Computed values

face-centered cubic Re was studied in rVV10, where its B_0 equals 350 GPa. As measured, Re (P63/mmc) has a bulk modulus of 372 GPa (298 K, isothermal).
half-Heusler TiCoSb (F-43m) (+2.4% biaxial strain in the (001) plane, other dimensions held) was studied in hybrid DFT (HSE06), where its calculated E_g^dir equals 2.378 eV.